{"formula": "wurtzite GaN", "case": "complex formed by an interstitial hydrogen atom and a gallium vacancy (H_i–V_Ga), charge 0, spin 1, about Cs symmetry, nucleus: Ga with 4 N at 1.88 to 1.99 Å, 3.29 Å from the atom with the most spin, mean of 2 alike", "xc": "PBEsol on HSE06 geometries", "⁶⁹Ga quadrupolar coupling constant C_Q [MHz]": -18.9, "Voronoi atomic spin population ρ [electrons]": 0.000}